Calculated properties

r²SCAN gives cristobalite-like germanium diselenide (I-42d) (remark: doubtful: it includes the strain energy of another functional's geometry) an energy relative to the Fdd2 structure of 0.450 meV/atom.